Calculated properties

RhLaBa₃O₆ in No. 167, absolute temperature 300 K
functional: r²SCAN
κL along a: 3.8 W/(m·K)
b-axis lattice thermal conductivity: 3.8 W/(m·K)
lattice thermal conductivity along the c axis: 5.7 W/(m·K)